Calculated properties

formula, symmetry, system, method, result
Cr₃WO₁₂, "Pm, No. 6", -, r2SCAN+rVV10, effective mass of electrons 1.87 m_0
VZn₂O₄, "Imma, No. 74", -, PBE+U, volume 11.1 Å3/atom
ordered SnS₀.₅Se₀.₂₅Te₀.₂₅, "C2/m, No. 12", +0.5% (100) biaxial strain, r2SCAN, distance from Te to its farthest first-shell neighbor 3.136 angstrom; (100) out-of-plane strain -0.530 %
Sc₂GaBN₄, "Pm, No. 6", -, PBE, calculated bandgap 1.86 eV